Calculated properties

(1 1 0)-oriented AlIrRuZr surface in F-43m, 8.8 Å thick layer by revTPSS => work function Φ 4.27 eV
chalcopyrite SnMgAs2 by HSE => cell volume per atom 27.6 A^3/atom
ZrScSr2O6 in C2/m, nitrogen replacing oxygen (N_O) (3-fold site), on 1 of 18 sublattice sites by DFT-LDA (remark: doubtful: it includes the strain energy of another functional's geometry) => substitution energy E_sub 4.83 eV
Ti2In5 in P4/mbm by r²SCAN => N(E) within ~0.4 eV of E_F 0.629 states/eV per atom
PdAuSn4 in P4/mmm by HSE => N(E) within ~0.4 eV of E_F 0.353 states/eV per atom
BeCu2GeS4 in C2 by r²SCAN (remark: doubtful) => electron band mass 0.43 mₑ
(1 1 0)-oriented AuPd4W surface in Pmmm, 4.5 Å thick layer by HSE12 (remark: doubtful: it includes the strain energy of another functional's geometry) => specific surface energy 1.42 J m⁻²
ZnAgAu4Mg2 in P4/mmm by HSE12s => N(E) within ~0.4 eV of E_F 0.237 states/eV per atom